* TaIrCo$_{4}$ (space group No. 216): PBEsol (remark: without LO-TO splitting) highest zone-center phonon frequency 396 cm⁻¹